Computed values

Calculations on P4/mmm NbRu(101) on Fm-3m SnF3(110) with r²SCAN+rVV10 yield a shortest distance across of 1.90 Å and an interface dipole of -1.12 eV.

Calculations on 1T-PdTe2 (0001) deposited on orthorhombic MoO3 (100) with r²SCAN+rVV10 yield a shortest distance across of 3.12 Å and an interface dipole of -1.77 eV.

With r²SCAN+rVV10, we obtain for cubic HfW2 (111) deposited on rhombohedral CrBr3 (0001) a shortest distance across of 2.69 Å and an interface dipole of -1.87 eV.

With r²SCAN+rVV10, we obtain for cubic RuAl (110) deposited on cubic Gd3Ga5O12 (110) a shortest distance across of 1.80 Å and an interface dipole of 1.92 eV.